Relaxed structures from a DFT study of an Al vacancy near the interface of pseudomorphic Al0.5Ga0.5N on GaN(0001)

They can include metastable forms and reference structures, such as a clean host or a free molecule. Learned potentials proposed many of the starting structures, and made any amorphous part.

A periodic cell (Al39Ga120N160, charge -2, net moment 1 μB), relaxed in r2SCAN:
319
Lattice="12.7344 0 0 0 11.0283 0 0 0 25.6158" pbc="T T T"
N 0 1.839 0.74
N 3.17 1.833 0.7
N 6.366 1.833 0.737
N 9.556 1.837 0.699
N 1.585 4.596 0.691
N 4.77 4.577 0.742
N 7.96 4.574 0.704
N 11.144 4.598 0.74
N 3.18 7.353 0.74
N 9.564 7.356 0.747
N 12.731 7.353 0.697
N 1.591 10.107 0.74
N 4.765 10.114 0.693
N 7.972 10.119 0.738
N 11.142 10.108 0.695
N 6.385 7.335 0.903
Ga 4.768 0.907 1.334
Ga 7.96 0.917 1.347
Ga 11.137 0.913 1.343
Ga 3.178 3.673 1.336
Ga 9.546 3.671 1.347
Ga 1.595 6.435 1.333
Ga 4.808 6.442 1.308
Ga 7.941 6.433 1.328
Ga 3.199 9.186 1.345
Ga 6.366 9.154 1.282
Ga 12.729 9.187 1.341
Ga 1.595 0.916 1.354
Ga 0.006 3.682 1.35
Ga 6.362 3.676 1.352
Ga 11.148 6.439 1.357
Ga 9.545 9.194 1.354
N 1.589 0.916 3.317
N 4.769 0.921 3.307
N 7.963 0.924 3.315
N 11.142 0.914 3.31
N 0.001 3.675 3.314
N 3.175 3.669 3.308
N 6.369 3.673 3.319
N 9.555 3.668 3.313
N 1.585 6.43 3.306
N 4.755 6.418 3.324
N 7.988 6.412 3.333
N 11.15 6.432 3.319
N 3.183 9.19 3.315
N 6.366 9.213 3.312
N 9.555 9.19 3.32
N 12.732 9.188 3.309
Ga -0.001 1.836 3.932
Ga 3.183 1.837 3.933
Ga 6.365 1.835 3.928
Ga 9.551 1.835 3.936
Ga 1.593 4.596 3.932
Ga 4.771 4.596 3.927
Ga 7.962 4.591 3.94
Ga 11.142 4.594 3.933
Ga 3.187 7.346 3.925
Ga 9.552 7.347 3.937
Ga 0.004 7.35 3.935
Ga 6.369 7.351 3.862
Ga 1.594 10.104 3.93
Ga 4.782 10.107 3.928
Ga 7.951 10.107 3.926
Ga 11.142 10.105 3.937
N 3.181 1.836 5.9
N 6.366 1.833 5.898
N 9.552 1.836 5.902
N 12.733 1.837 5.899
N 1.59 4.594 5.899
N 4.774 4.588 5.9
N 7.959 4.586 5.907
N 11.142 4.593 5.9
N 0 7.351 5.902
N 3.179 7.352 5.899
N 6.368 7.35 5.873
N 9.556 7.353 5.906
N 1.589 10.108 5.898
N 4.771 10.109 5.9
N 7.962 10.109 5.9
N 11.144 10.109 5.902
Ga 1.591 0.917 6.522
Ga 4.774 0.915 6.52
Ga 7.957 0.915 6.522
Ga 11.142 0.917 6.524
Ga -0.001 3.675 6.523
Ga 3.183 3.675 6.521
Ga 6.364 3.672 6.522
Ga 9.55 3.674 6.525
Ga 1.593 6.433 6.522
Ga 4.781 6.434 6.503
Ga 7.952 6.435 6.506
Ga 11.142 6.432 6.525
Ga 0 9.188 6.523
Ga 3.183 9.188 6.52
Ga 6.366 9.181 6.504
Ga 9.549 9.19 6.523
N 1.589 0.917 8.487
N 4.773 0.918 8.484
N 7.957 0.918 8.488
N 11.141 0.918 8.486
N 3.18 3.674 8.485
N 6.365 3.673 8.488
N 9.551 3.674 8.487
N 12.732 3.674 8.488
N 1.59 6.431 8.485
N 4.774 6.432 8.478
N 7.957 6.432 8.477
N 11.142 6.431 8.49
N 3.18 9.189 8.486
N 6.366 9.188 8.476
N 9.55 9.189 8.489
N 12.733 9.189 8.486
Ga 3.183 1.837 9.111
Ga 6.364 1.836 9.114
Ga 9.55 1.837 9.113
Ga 12.732 1.836 9.115
Ga 1.591 4.594 9.112
Ga 4.772 4.595 9.109
Ga 7.958 4.596 9.107
Ga 11.14 4.593 9.116
Ga 3.183 7.349 9.109
Ga 9.546 7.349 9.111
Ga 0 7.351 9.113
Ga 6.366 7.351 9.104
Ga 1.59 10.107 9.114
Ga 4.776 10.107 9.106
Ga 7.954 10.106 9.11
Ga 11.142 10.108 9.113
N 3.183 1.838 11.069
N 6.362 1.835 11.075
N 9.551 1.838 11.071
N 12.729 1.836 11.076
N 1.591 4.595 11.07
N 4.77 4.593 11.072
N 7.959 4.595 11.067
N 11.138 4.592 11.077
N 3.179 7.349 11.072
N 9.546 7.349 11.073
N 0 7.352 11.071
N 6.367 7.352 11.065
N 1.587 10.107 11.075
N 4.775 10.109 11.066
N 7.954 10.106 11.073
N 11.143 10.11 11.071
Ga 1.591 0.919 11.702
Ga 4.771 0.916 11.71
Ga 7.958 0.918 11.7
Ga 11.138 0.917 11.713
Ga -0.001 3.676 11.703
Ga 3.18 3.674 11.711
Ga 6.366 3.676 11.699
Ga 9.546 3.674 11.712
Ga 1.588 6.431 11.711
Ga 4.775 6.433 11.698
Ga 7.954 6.431 11.709
Ga 11.141 6.433 11.702
Ga 3.183 9.19 11.699
Ga 6.363 9.187 11.709
Ga 9.549 9.19 11.7
Ga 12.73 9.188 11.713
N 4.804 6.451 13.65
N 1.62 0.938 13.653
N 4.741 0.9 13.674
N 7.989 0.937 13.651
N 11.109 0.901 13.678
N 0.029 3.694 13.654
N 3.149 3.658 13.676
N 6.396 3.694 13.651
N 9.517 3.658 13.677
N 1.557 6.414 13.676
N 7.925 6.415 13.674
N 11.171 6.451 13.653
N 3.212 9.208 13.651
N 6.333 9.171 13.673
N 9.58 9.208 13.652
N 12.7 9.172 13.677
Al 3.181 1.838 14.262
Ga 6.366 1.838 14.273
Al 9.548 1.838 14.263
Ga 12.733 1.839 14.278
Al 1.589 4.595 14.262
Ga 4.774 4.596 14.274
Al 7.956 4.595 14.261
Ga 11.141 4.596 14.277
Ga 3.182 7.352 14.273
Al 6.364 7.352 14.26
Ga 9.549 7.352 14.275
Al 12.731 7.352 14.263
Ga 1.59 10.11 14.274
Al 4.773 10.109 14.26
Ga 7.957 10.11 14.274
Al 11.14 10.109 14.262
N 6.331 7.333 16.148
N 4.739 10.091 16.148
N 3.146 1.818 16.151
N 9.515 1.819 16.153
N 0.026 1.856 16.231
N 6.394 1.854 16.223
N 1.554 4.575 16.152
N 4.802 4.612 16.225
N 7.923 4.576 16.151
N 11.17 4.612 16.23
N 12.697 7.334 16.152
N 3.21 7.369 16.224
N 9.577 7.369 16.227
N 1.617 10.128 16.226
N 7.986 10.127 16.225
N 11.107 10.091 16.152
Al 1.594 0.922 16.804
Ga 4.764 0.915 16.808
Al 7.96 0.922 16.802
Ga 11.131 0.914 16.811
Al 0.002 3.68 16.806
Ga 3.171 3.671 16.808
Al 6.369 3.677 16.799
Ga 9.539 3.672 16.81
Ga 1.58 6.428 16.808
Al 4.777 6.436 16.801
Ga 7.945 6.429 16.81
Al 11.144 6.437 16.804
Al 3.185 9.194 16.797
Ga 6.355 9.185 16.808
Al 9.552 9.194 16.8
Ga 12.723 9.186 16.81
N 1.622 0.94 18.69
N 7.991 0.942 18.685
N 0.031 3.698 18.694
N 6.401 3.692 18.68
N 4.807 6.454 18.683
N 11.175 6.454 18.689
N 3.212 9.214 18.676
N 9.586 9.212 18.682
N 4.739 0.903 18.754
N 11.107 0.902 18.761
N 3.144 3.657 18.755
N 9.516 3.658 18.759
N 1.553 6.414 18.755
N 7.921 6.416 18.758
N 6.331 9.173 18.751
N 12.699 9.172 18.76
Ga 0.006 1.844 19.347
Al 3.176 1.836 19.346
Ga 6.371 1.841 19.349
Al 9.539 1.835 19.343
Al 1.586 4.595 19.346
Ga 4.782 4.597 19.34
Al 7.947 4.591 19.338
Ga 11.145 4.602 19.348
Al 12.727 7.349 19.344
Ga 3.188 7.361 19.339
Al 6.354 7.354 19.348
Ga 9.554 7.361 19.342
Ga 1.6 10.113 19.346
Al 4.765 10.107 19.34
Ga 7.963 10.114 19.347
Al 11.133 10.106 19.342
N 3.14 1.818 21.225
N 9.513 1.821 21.225
N 1.554 4.579 21.23
N 7.915 4.569 21.217
N 6.322 7.334 21.225
N 12.693 7.333 21.226
N 4.721 10.09 21.205
N 11.108 10.092 21.226
N 6.394 1.847 21.299
N 0.027 1.862 21.3
N 4.809 4.595 21.271
N 11.168 4.618 21.301
N 3.202 7.383 21.27
N 9.579 7.377 21.285
N 1.614 10.131 21.296
N 8.004 10.131 21.276
Al 1.595 0.924 21.878
Ga 4.759 0.898 21.889
Al 7.96 0.912 21.887
Ga 11.127 0.917 21.875
Al 0.004 3.687 21.88
Ga 3.18 3.675 21.892
Al 6.363 3.675 21.878
Ga 9.528 3.674 21.881
Ga 1.593 6.437 21.892
Al 4.769 6.429 21.904
Ga 7.918 6.442 21.865
Al 11.138 6.444 21.879
Al 3.191 9.192 21.875
Ga 6.35 9.186 21.936
Al 9.547 9.198 21.874
Ga 12.722 9.185 21.877
N 4.606 6.32 23.689
N 1.61 0.93 23.77
N 4.702 0.931 23.836
N 11.113 0.9 23.832
N 8.02 0.979 23.77
N 3.11 3.624 23.836
N 9.531 3.645 23.835
N 0.026 3.699 23.771
N 6.394 3.682 23.768
N 8.176 6.264 23.75
N 1.519 6.42 23.836
N 11.185 6.463 23.77
N 3.209 9.216 23.764
N 9.594 9.224 23.765
N 12.693 9.174 23.833
N 6.334 9.414 23.77
Ga 0.004 1.844 24.398
Al 3.158 1.837 24.411
Ga 6.361 1.823 24.387
Al 9.555 1.835 24.412
Al 7.941 4.54 24.431
Al 1.589 4.605 24.399
Ga 4.766 4.616 24.393
Ga 11.141 4.609 24.398
Ga 3.23 7.343 24.391
Ga 9.565 7.39 24.419
Al 12.73 7.356 24.41
Ga 1.602 10.102 24.397
Al 4.788 10.107 24.396
Ga 7.932 10.111 24.388
Al 11.136 10.111 24.407

A periodic cell (Al39Ga120N160, charge -2, net moment 1 μB), relaxed in r2SCAN:
319
Lattice="12.7344 0 0 0 11.0283 0 0 0 25.6158" pbc="T T T"
N -0.001 1.841 0.74
N 3.17 1.842 0.699
N 6.367 1.835 0.737
N 9.556 1.829 0.701
N 1.588 4.599 0.695
N 7.963 4.572 0.694
N 11.145 4.597 0.736
N 9.557 7.353 0.736
N 12.733 7.354 0.698
N 1.589 10.112 0.742
N 4.757 10.123 0.695
N 7.964 10.112 0.736
N 11.141 10.105 0.694
N 4.772 4.582 0.75
N 3.173 7.359 0.752
N 6.347 7.339 0.905
Ga 4.769 0.915 1.337
Ga 7.961 0.91 1.345
Ga 11.135 0.909 1.342
Ga 0.001 3.683 1.349
Ga 3.176 3.675 1.347
Ga 9.543 3.671 1.337
Ga 1.584 6.435 1.347
Ga 4.796 6.444 1.346
Ga 7.922 6.439 1.286
Ga 11.136 6.44 1.346
Ga 6.355 9.153 1.287
Ga 9.541 9.184 1.343
Ga 12.726 9.187 1.342
Ga 1.593 0.922 1.355
Ga 6.379 3.679 1.352
Ga 3.196 9.198 1.358
N 1.589 0.918 3.318
N 4.767 0.924 3.309
N 7.962 0.923 3.314
N 11.142 0.914 3.309
N 0 3.676 3.314
N 3.173 3.671 3.313
N 6.367 3.675 3.319
N 9.553 3.669 3.308
N 1.581 6.431 3.313
N 4.743 6.415 3.343
N 7.978 6.415 3.315
N 11.147 6.433 3.313
N 3.18 9.192 3.322
N 6.361 9.216 3.316
N 9.551 9.19 3.315
N 12.73 9.188 3.31
Ga 3.181 1.837 3.937
Ga 6.365 1.837 3.928
Ga 9.55 1.837 3.932
Ga 12.73 1.837 3.932
Ga 1.589 4.596 3.938
Ga 4.77 4.592 3.937
Ga 7.962 4.598 3.931
Ga 11.138 4.596 3.928
Ga 3.178 7.349 3.939
Ga 9.543 7.346 3.925
Ga 6.367 7.352 3.858
Ga 12.729 7.351 3.936
Ga 1.589 10.106 3.934
Ga 4.78 10.111 3.933
Ga 7.95 10.107 3.925
Ga 11.137 10.105 3.934
N 3.179 1.837 5.903
N 6.365 1.834 5.898
N 9.551 1.837 5.9
N 12.732 1.838 5.899
N 1.589 4.595 5.903
N 4.772 4.587 5.907
N 7.958 4.588 5.903
N 11.141 4.594 5.897
N 3.175 7.354 5.908
N 6.365 7.351 5.872
N 9.553 7.353 5.9
N 12.732 7.352 5.902
N 1.587 10.11 5.901
N 4.769 10.111 5.904
N 7.961 10.11 5.899
N 11.142 10.109 5.901
Ga 1.588 0.918 6.524
Ga 4.774 0.918 6.523
Ga 7.957 0.916 6.521
Ga 11.14 0.918 6.522
Ga 3.182 3.675 6.526
Ga 6.366 3.672 6.522
Ga 9.548 3.675 6.521
Ga 12.731 3.676 6.523
Ga 1.589 6.434 6.526
Ga 4.78 6.436 6.505
Ga 7.95 6.436 6.503
Ga 11.138 6.433 6.522
Ga 3.181 9.191 6.524
Ga 6.365 9.182 6.503
Ga 9.547 9.188 6.52
Ga 12.731 9.189 6.524
N 1.589 0.918 8.489
N 4.773 0.919 8.486
N 7.957 0.919 8.487
N 11.141 0.918 8.485
N 3.18 3.675 8.488
N 6.365 3.674 8.489
N 9.55 3.675 8.485
N 12.732 3.675 8.488
N 1.588 6.432 8.488
N 4.773 6.433 8.48
N 7.957 6.433 8.476
N 11.141 6.431 8.488
N 3.18 9.19 8.49
N 6.365 9.189 8.476
N 9.55 9.19 8.487
N 12.732 9.19 8.486
Ga 3.183 1.838 9.113
Ga 6.365 1.837 9.114
Ga 9.55 1.838 9.111
Ga 12.731 1.837 9.116
Ga 1.59 4.595 9.114
Ga 4.773 4.596 9.11
Ga 7.958 4.597 9.107
Ga 11.139 4.594 9.115
Ga 3.183 7.35 9.111
Ga 9.545 7.35 9.109
Ga 6.367 7.352 9.104
Ga 12.733 7.352 9.113
Ga 1.589 10.108 9.116
Ga 4.777 10.108 9.108
Ga 7.954 10.106 9.109
Ga 11.141 10.109 9.112
N 3.184 1.839 11.071
N 6.363 1.836 11.076
N 9.552 1.839 11.069
N 12.73 1.836 11.076
N 1.592 4.596 11.072
N 4.771 4.594 11.073
N 7.96 4.596 11.067
N 11.139 4.593 11.076
N 3.18 7.35 11.074
N 9.547 7.35 11.072
N 0.001 7.353 11.071
N 6.368 7.353 11.065
N 1.588 10.108 11.077
N 4.777 10.11 11.068
N 7.955 10.107 11.072
N 11.144 10.11 11.07
Ga 1.591 0.92 11.703
Ga 4.772 0.917 11.711
Ga 7.959 0.918 11.7
Ga 11.139 0.918 11.713
Ga 0 3.676 11.703
Ga 3.181 3.675 11.712
Ga 6.367 3.677 11.699
Ga 9.547 3.675 11.711
Ga 1.589 6.432 11.712
Ga 4.776 6.434 11.699
Ga 7.955 6.432 11.709
Ga 11.142 6.434 11.701
Ga 3.184 9.19 11.7
Ga 6.364 9.188 11.709
Ga 9.55 9.19 11.699
Ga 12.731 9.189 11.713
N 1.623 0.938 13.654
N 4.743 0.901 13.675
N 7.991 0.938 13.651
N 11.111 0.902 13.677
N 0.031 3.694 13.654
N 3.152 3.658 13.677
N 6.398 3.695 13.651
N 9.519 3.658 13.676
N 1.56 6.415 13.677
N 7.927 6.415 13.674
N 4.807 6.452 13.651
N 11.174 6.451 13.652
N 3.215 9.209 13.652
N 6.335 9.172 13.674
N 9.582 9.209 13.651
N 12.703 9.172 13.677
Ga 0.001 1.839 14.278
Al 3.184 1.838 14.263
Ga 6.369 1.839 14.272
Al 9.55 1.838 14.262
Al 1.591 4.595 14.264
Ga 4.777 4.597 14.275
Al 7.959 4.596 14.261
Ga 11.143 4.596 14.276
Al 0 7.352 14.262
Ga 3.185 7.353 14.275
Al 6.367 7.352 14.26
Ga 9.552 7.353 14.274
Ga 1.593 10.111 14.275
Al 4.776 10.109 14.261
Ga 7.96 10.11 14.273
Al 11.143 10.11 14.261
N 7.927 4.576 16.149
N 6.335 7.333 16.148
N 4.743 10.091 16.15
N 3.15 1.819 16.153
N 9.519 1.819 16.151
N 0.03 1.857 16.231
N 6.397 1.855 16.223
N 1.558 4.576 16.154
N 4.805 4.613 16.227
N 11.174 4.613 16.227
N 12.702 7.334 16.152
N 3.214 7.369 16.227
N 9.582 7.37 16.224
N 1.621 10.128 16.227
N 7.989 10.127 16.224
N 11.111 10.092 16.151
Al 1.597 0.923 16.805
Ga 4.769 0.915 16.808
Al 7.964 0.922 16.801
Ga 11.134 0.914 16.81
Al 0.004 3.681 16.807
Ga 3.175 3.672 16.809
Al 6.373 3.677 16.799
Ga 9.543 3.671 16.809
Ga 1.583 6.429 16.808
Al 4.783 6.437 16.803
Ga 7.951 6.429 16.808
Al 11.148 6.436 16.803
Al 3.188 9.195 16.798
Ga 6.36 9.185 16.808
Al 9.556 9.194 16.799
Ga 12.726 9.186 16.809
N 1.627 0.941 18.692
N 7.995 0.943 18.684
N 0.036 3.699 18.694
N 6.403 3.692 18.68
N 4.814 6.455 18.689
N 11.181 6.453 18.686
N 3.216 9.213 18.68
N 9.591 9.213 18.678
N 4.743 0.903 18.755
N 11.112 0.902 18.76
N 3.15 3.658 18.758
N 9.522 3.657 18.755
N 1.56 6.415 18.758
N 7.929 6.415 18.752
N 6.337 9.173 18.752
N 12.704 9.172 18.759
Ga 0.007 1.845 19.347
Al 3.181 1.835 19.344
Ga 6.378 1.84 19.349
Al 9.544 1.836 19.344
Al 1.588 4.595 19.345
Ga 4.789 4.596 19.336
Al 7.954 4.591 19.34
Al 12.729 7.349 19.342
Ga 3.193 7.362 19.335
Al 6.372 7.354 19.35
Ga 9.56 7.36 19.346
Ga 1.602 10.114 19.345
Al 4.771 10.107 19.34
Ga 7.971 10.114 19.346
Al 11.136 10.106 19.341
Ga 11.147 4.603 19.35
N 3.146 1.822 21.226
N 9.518 1.816 21.224
N 1.559 4.58 21.231
N 7.919 4.556 21.206
N 6.341 7.335 21.225
N 12.703 7.334 21.225
N 4.723 10.092 21.206
N 11.114 10.092 21.225
N 6.398 1.847 21.299
N 0.032 1.862 21.3
N 4.812 4.606 21.281
N 11.173 4.617 21.3
N 3.214 7.379 21.281
N 9.595 7.382 21.275
N 1.62 10.132 21.298
N 8.007 10.129 21.275
Al 4.8 6.445 21.839
Al 1.598 0.927 21.877
Ga 4.767 0.899 21.889
Al 7.967 0.909 21.887
Ga 11.129 0.914 21.878
Al 0.004 3.687 21.88
Ga 3.182 3.675 21.881
Al 6.38 3.675 21.876
Ga 9.53 3.674 21.89
Ga 1.589 6.438 21.881
Ga 7.951 6.426 21.929
Al 11.14 6.444 21.887
Al 3.196 9.199 21.873
Ga 6.36 9.185 21.93
Al 9.553 9.19 21.875
Ga 12.724 9.186 21.877
N 4.566 6.312 23.687
N 1.619 0.945 23.769
N 4.706 0.944 23.837
N 11.122 0.887 23.833
N 8.021 0.961 23.77
N 9.551 3.612 23.837
N 0.041 3.701 23.771
N 3.136 3.656 23.834
N 6.41 3.683 23.766
N 8.133 6.272 23.764
N 1.554 6.426 23.835
N 11.219 6.461 23.769
N 3.209 9.227 23.766
N 9.595 9.213 23.763
N 12.704 9.175 23.833
N 6.313 9.413 23.765
Ga 0 1.846 24.398
Al 3.166 1.849 24.413
Ga 6.379 1.822 24.388
Al 9.56 1.821 24.413
Al 1.591 4.607 24.407
Ga 4.805 4.565 24.425
Al 7.979 4.591 24.4
Ga 11.138 4.612 24.388
Ga 9.52 7.341 24.385
Ga 3.181 7.394 24.429
Al 12.733 7.356 24.411
Ga 1.596 10.119 24.4
Al 4.786 10.127 24.401
Ga 7.932 10.085 24.385
Al 11.132 10.096 24.407

A periodic cell (Al39Ga120N160, charge -2, net moment 1 μB), relaxed in r2SCAN:
319
Lattice="12.7344 0 0 0 11.0283 0 0 0 25.6158" pbc="T T T"
N 0 1.84 0.735
N 3.168 1.835 0.695
N 6.367 1.832 0.732
N 9.559 1.831 0.695
N 1.586 4.598 0.687
N 4.771 4.575 0.736
N 7.963 4.567 0.692
N 11.145 4.599 0.732
N 3.169 7.36 0.737
N 9.57 7.36 0.735
N 12.732 7.357 0.694
N 1.588 10.111 0.737
N 4.754 10.123 0.692
N 7.976 10.122 0.735
N 11.143 10.108 0.691
N 6.368 7.35 0.953
Ga 1.592 0.919 1.347
Ga 4.764 0.922 1.327
Ga 7.966 0.924 1.338
Ga 11.139 0.912 1.335
Ga 0.003 3.682 1.339
Ga 3.173 3.671 1.326
Ga 6.37 3.675 1.336
Ga 9.552 3.667 1.329
Ga 1.583 6.434 1.327
Ga 4.746 6.414 1.306
Ga 7.988 6.407 1.285
Ga 11.15 6.439 1.34
Ga 3.188 9.192 1.341
Ga 6.361 9.227 1.284
Ga 9.552 9.191 1.34
Ga 12.728 9.188 1.334
N 1.59 0.918 3.312
N 4.769 0.922 3.302
N 7.962 0.923 3.308
N 11.142 0.915 3.304
N 0.001 3.676 3.307
N 3.176 3.673 3.301
N 6.368 3.675 3.308
N 9.553 3.671 3.302
N 1.585 6.431 3.302
N 4.765 6.427 3.303
N 7.969 6.423 3.293
N 11.147 6.433 3.31
N 3.182 9.192 3.311
N 6.364 9.203 3.292
N 9.554 9.192 3.31
N 12.731 9.189 3.305
Ga 3.182 1.839 3.928
Ga 6.365 1.837 3.921
Ga 9.551 1.837 3.928
Ga 12.732 1.838 3.926
Ga 1.591 4.596 3.926
Ga 4.773 4.593 3.917
Ga 7.96 4.594 3.92
Ga 11.141 4.594 3.923
Ga 9.549 7.35 3.918
Ga 0 7.351 3.929
Ga 3.181 7.35 3.918
Ga 6.368 7.352 3.888
Ga 1.59 10.107 3.926
Ga 4.776 10.111 3.921
Ga 7.956 10.109 3.917
Ga 11.142 10.107 3.93
N 3.181 1.837 5.894
N 6.365 1.836 5.89
N 9.55 1.837 5.894
N 12.732 1.838 5.893
N 1.59 4.595 5.893
N 4.773 4.593 5.888
N 7.958 4.593 5.89
N 11.142 4.594 5.891
N -0.001 7.352 5.894
N 3.181 7.352 5.889
N 6.367 7.352 5.873
N 9.55 7.351 5.889
N 1.589 10.109 5.893
N 4.773 10.109 5.89
N 7.958 10.109 5.888
N 11.142 10.109 5.895
Ga 1.59 0.918 6.518
Ga 4.774 0.918 6.515
Ga 7.957 0.917 6.515
Ga 11.141 0.918 6.518
Ga 3.183 3.676 6.515
Ga 6.365 3.675 6.513
Ga 9.549 3.676 6.515
Ga 12.732 3.676 6.518
Ga 1.592 6.433 6.516
Ga 4.777 6.434 6.505
Ga 7.955 6.434 6.506
Ga 11.14 6.432 6.516
Ga -0.001 9.189 6.519
Ga 3.183 9.189 6.514
Ga 6.366 9.186 6.506
Ga 9.548 9.189 6.514
N 1.589 0.918 8.481
N 4.774 0.918 8.477
N 7.957 0.918 8.479
N 11.141 0.918 8.479
N 3.182 3.675 8.477
N 6.365 3.675 8.478
N 9.549 3.675 8.477
N 12.732 3.675 8.481
N 1.59 6.432 8.478
N 4.774 6.432 8.473
N 7.957 6.433 8.471
N 11.14 6.432 8.48
N 3.181 9.189 8.479
N 6.365 9.188 8.471
N 9.549 9.189 8.479
N 12.733 9.189 8.479
Ga 3.183 1.838 9.108
Ga 6.364 1.837 9.109
Ga 9.549 1.838 9.108
Ga 12.731 1.836 9.112
Ga 1.591 4.595 9.108
Ga 4.773 4.595 9.107
Ga 7.958 4.596 9.104
Ga 11.139 4.594 9.111
Ga -0.001 7.351 9.108
Ga 3.182 7.35 9.107
Ga 6.367 7.352 9.103
Ga 9.546 7.35 9.108
Ga 1.589 10.107 9.111
Ga 4.776 10.108 9.105
Ga 7.955 10.107 9.107
Ga 11.141 10.108 9.108
N 3.184 1.838 11.064
N 6.363 1.836 11.068
N 9.551 1.838 11.064
N 12.73 1.836 11.071
N 1.592 4.595 11.064
N 4.771 4.593 11.067
N 7.959 4.595 11.062
N 11.138 4.593 11.07
N 3.179 7.35 11.068
N 9.546 7.35 11.068
N 0 7.352 11.064
N 6.367 7.352 11.06
N 1.587 10.107 11.07
N 4.776 10.109 11.062
N 7.954 10.107 11.067
N 11.143 10.11 11.065
Ga 1.591 0.919 11.7
Ga 4.772 0.917 11.709
Ga 7.958 0.918 11.698
Ga 11.138 0.917 11.711
Ga -0.001 3.676 11.7
Ga 3.18 3.674 11.71
Ga 6.367 3.676 11.698
Ga 9.546 3.674 11.71
Ga 1.588 6.431 11.71
Ga 4.775 6.433 11.697
Ga 7.955 6.431 11.708
Ga 11.141 6.433 11.699
Ga 3.184 9.19 11.698
Ga 6.363 9.188 11.708
Ga 9.549 9.19 11.698
Ga 12.73 9.188 11.71
N 1.621 0.937 13.649
N 7.989 0.936 13.647
N 0.03 3.694 13.65
N 6.397 3.694 13.647
N 4.805 6.451 13.646
N 11.172 6.451 13.649
N 3.213 9.208 13.648
N 9.581 9.208 13.648
N 4.742 0.9 13.671
N 11.11 0.9 13.674
N 3.151 3.657 13.672
N 9.518 3.657 13.672
N 1.559 6.414 13.672
N 7.926 6.414 13.67
N 6.334 9.171 13.67
N 12.701 9.171 13.672
Ga 0 1.839 14.277
Al 3.182 1.837 14.262
Ga 6.367 1.838 14.274
Al 9.548 1.837 14.262
Al 1.59 4.594 14.262
Ga 4.775 4.596 14.275
Al 7.957 4.595 14.261
Ga 11.142 4.595 14.276
Ga 3.184 7.352 14.275
Al 6.366 7.351 14.261
Ga 9.55 7.352 14.276
Al 12.732 7.351 14.262
Ga 1.591 10.109 14.275
Al 4.774 10.108 14.261
Ga 7.958 10.109 14.275
Al 11.14 10.108 14.262
N 1.556 4.575 16.15
N 7.924 4.575 16.148
N 6.332 7.332 16.146
N 12.699 7.332 16.15
N 4.741 10.089 16.148
N 11.108 10.09 16.15
N 3.149 1.818 16.15
N 9.516 1.818 16.151
N 0.028 1.856 16.228
N 6.395 1.853 16.223
N 4.803 4.611 16.224
N 11.171 4.612 16.226
N 3.212 7.368 16.224
N 9.578 7.368 16.224
N 1.619 10.127 16.224
N 7.987 10.125 16.224
Al 1.596 0.922 16.805
Ga 4.766 0.912 16.811
Al 7.961 0.92 16.805
Ga 11.131 0.913 16.811
Al 0.003 3.68 16.807
Ga 3.174 3.671 16.811
Al 6.371 3.677 16.803
Ga 9.539 3.671 16.812
Ga 1.582 6.428 16.81
Al 4.781 6.436 16.806
Ga 7.947 6.428 16.814
Al 11.144 6.436 16.805
Al 3.188 9.193 16.801
Ga 6.357 9.182 16.814
Al 9.553 9.192 16.804
Ga 12.724 9.184 16.81
N 1.625 0.939 18.689
N 7.992 0.939 18.687
N 0.033 3.697 18.692
N 6.402 3.692 18.682
N 4.811 6.453 18.686
N 11.176 6.452 18.688
N 3.216 9.213 18.68
N 9.585 9.21 18.683
N 4.741 0.9 18.757
N 11.109 0.9 18.759
N 3.148 3.656 18.756
N 9.518 3.657 18.758
N 1.557 6.413 18.755
N 7.923 6.414 18.756
N 6.333 9.169 18.756
N 12.701 9.171 18.758
Ga 0.006 1.843 19.346
Al 3.179 1.835 19.346
Al 9.54 1.835 19.344
Al 1.588 4.594 19.346
Ga 4.786 4.599 19.348
Al 7.949 4.593 19.349
Al 12.727 7.347 19.343
Ga 3.193 7.358 19.346
Ga 1.602 10.112 19.346
Al 4.77 10.102 19.348
Al 11.133 10.103 19.341
Ga 6.374 1.841 19.351
Ga 11.145 4.602 19.35
Al 6.361 7.349 19.365
Ga 9.552 7.357 19.355
Ga 7.963 10.11 19.355
N 3.143 1.817 21.225
N 9.515 1.816 21.224
N 1.556 4.578 21.229
N 7.916 4.563 21.218
N 6.328 7.329 21.235
N 12.698 7.332 21.223
N 4.727 10.086 21.216
N 11.11 10.091 21.225
N 6.396 1.845 21.3
N 0.029 1.86 21.298
N 4.81 4.598 21.28
N 11.17 4.615 21.3
N 3.207 7.38 21.279
N 9.585 7.378 21.287
N 1.617 10.13 21.296
N 7.999 10.125 21.287
Al 1.596 0.923 21.874
Ga 4.762 0.898 21.885
Al 7.963 0.909 21.885
Ga 11.128 0.913 21.873
Al 0.004 3.686 21.877
Ga 3.183 3.676 21.889
Al 6.372 3.676 21.878
Ga 9.526 3.676 21.886
Ga 1.592 6.436 21.889
Al 4.782 6.435 21.924
Al 11.137 6.444 21.884
Al 3.192 9.191 21.875
Al 9.55 9.19 21.875
Ga 12.723 9.181 21.873
Ga 7.926 6.433 21.954
Ga 6.353 9.162 21.953
N 4.615 6.337 23.717
N 1.612 0.931 23.767
N 4.704 0.934 23.836
N 11.119 0.889 23.831
N 8.021 0.969 23.769
N 3.116 3.627 23.835
N 9.546 3.617 23.836
N 0.032 3.696 23.769
N 6.403 3.681 23.768
N 8.125 6.288 23.801
N 1.522 6.421 23.836
N 11.21 6.462 23.768
N 3.206 9.219 23.766
N 9.598 9.217 23.765
N 12.698 9.173 23.831
N 6.327 9.408 23.799
Ga 0.002 1.844 24.388
Al 3.159 1.841 24.401
Ga 6.369 1.829 24.376
Al 9.561 1.827 24.402
Al 1.59 4.605 24.39
Ga 4.779 4.618 24.376
Al 7.968 4.588 24.39
Ga 11.137 4.613 24.378
Ga 3.215 7.342 24.378
Ga 9.536 7.345 24.375
Al 12.731 7.353 24.401
Ga 1.597 10.104 24.389
Al 4.778 10.118 24.39
Ga 7.946 10.104 24.374
Al 11.136 10.1 24.399
